{"formula": "cubic ordered Sc0.25In0.75N", "sg": "Pm-3m", "case": "-1.5% biaxial strain parallel to (001)", "xc": "SCAN", "ΔE vs. the undeformed cell [meV/atom]": 6.573, "avg. in-plane stress (+ = tension) [GPa]": -5.163}
{"formula": "rhombohedral lanthanum cobaltite (LaCoO3)", "sg": "R-3c", "xc": "RPBE", "DOS within ~0.2 eV of EF [states/eV per atom]": 0.742, "spin polarization P close to the Fermi level [%]": -69.78, "maximum site-projected spin moment [μB]": 1.171}